{"formula": "InGaZnO4", "sg": "P2/m", "case": "Li on Zn's site, Ga and Zn ordered in rows, charge -1, atom: Ga with 5 O at 1.87 to 2.05 Å, 3.1 Å from the defect", "xc": "PBEsol ΔSCF on r²SCAN geometries", "remark": "such values missed their lab check, which had only other elements", "Ga 2p XPS chemical shift relative to the defect-free host [eV]": -0.45}